First-principles data

formula, space group, system, method, remark, specific surface energy [J/m^2]
titanium indium oxide Ti3InO, Cmcm, (130) surface, DFT (r2SCAN), -, 1.57
strontium mercury titanium oxide SrHg3Ti4O12, R-3, (10-10) surface, DFT (r2SCAN), may be polar, 1.26
cadmium titanium oxide CdTi2O5, Cmcm, (010) surface, DFT (r2SCAN), -, 0.93
yttrium scandium oxide YSc2O4, Cmcm, (131) surface, DFT (r2SCAN), -, 1.29